Compound & Case & Functional & Lowest of the three vibrational frequencies of H (host atoms fixed) [cm⁻¹] & Wavenumber ν̃ of the second highest of three localised hydrogen vibrations in a static lattice [cm⁻¹] & Frozen-host frequency of the hardest of the three vibrational modes of the hydrogen atom [cm⁻¹] \\
\hline
subsurface interstitial H under the Al/Sc-terminated Al3Sc(111) surface & 1.1 H atoms/nm², most stable site up to 2.15 Å deep & rev-vdW-DF2 & 633 & 926 & 1046 \\
subsurface H interstitial at the Si-terminated CoSi$_2$(111) surface & 2.0 hydrogen atoms per nm², in the most stable of the sites lying up to 2.58 Å under the surface & rev-vdW-DF2 & 608 & 812 & 1892 \\